We ran r2SCAN+rVV10, with polar phonons by Feynman's polaron on Tl2BaS2 (R-3m) and found that its large-polaron mass m<sub>pol</sub> (holes) is 0.478 m₀.